r2SCAN meta-GGA gives neutral antisite Cu on the Hf sublattice in InCuHfSe3 (Cmcm) (36-atom cell, μ_i = μ_i(pure element)) an E_f of 4.9 eV.
WC gives a neutral Ag vacancy in Au3Ag (Pmm2) (32-atom cell, Ag-rich) (remark: doubtful: it includes the strain energy of another functional's geometry) an E_f of 1.3 eV.
r2SCAN meta-GGA gives a neutral Ni-on-Sb antisite in CoNi2InSb (P-6m2) (30-atom cell, from the pure elements) (remark: doubtful: the cells may be in different spin or electronic states, so their differences needn't come from the stated change) an E_f of 1.0 eV.
WC predicts that a neutral Sn vacancy (6-fold site) in SnSTe (Imma) (36-atom cell, from the pure elements) (remark: doubtful: it includes the strain energy of another functional's geometry) has an E_f of 2.4 eV.
r²SCAN+rVV10 gives a neutral missing Rb atom in Rb2ReFCl5 (I4mm) (36-atom cell, μ_i = μ_i(pure element)) (remark: doubtful: it includes the strain energy of another functional's geometry) an E_f of 4.7 eV.
AM05 predicts that neutral antisite Ga on the In sublattice in InGa2As3 (Pmm2) (24-atom cell, μ_i = μ_i(pure element)) (remark: doubtful: it includes the strain energy of another functional's geometry) has an E_f of -0.3 eV.
GGA-PBEsol predicts that a neutral missing In atom (site 1 of 2) in In2GaAl3Sb6 (P3m1) (36-atom cell, μ_i = μ_i(pure element)) (remark: doubtful) has an E_f of 1.7 eV.
HSE06 hybrid DFT predicts that a neutral S vacancy (next to 1 Cu, 1 Ge and 2 Ir) in CuIrGeS4 (Imma) (28-atom cell, from the pure elements) (remark: doubtful: it includes the strain energy of another functional's geometry) has an E_f of 3.4 eV.
rev-vdW-DF2 gives a neutral missing Te atom in AuAsTe (Pca2_1) (24-atom cell, μ_i = μ_i(pure element)) (remark: doubtful: it includes the strain energy of another functional's geometry) an E_f of 2.0 eV.
HSE06 hybrid DFT predicts that a neutral missing O atom (next to 2 Ga and 1 Ge) in Sc2Ga2GeO8 (C2/m) (26-atom cell, μ_i = μ_i(pure element)) has an E_f of 5.4 eV.
GGA-PBEsol predicts that a neutral missing Al atom (next to 3 As and 1 Sb) in Al6As5Sb (C222) (24-atom cell, μ_i = μ_i(pure element)) has an E_f of 3.2 eV.
HSE06 hybrid DFT gives a neutral missing Cd atom (site 1 of 3) in PbCd3S4 (Pm) (32-atom cell, μ_i = μ_i(pure element)) an E_f of 3.5 eV.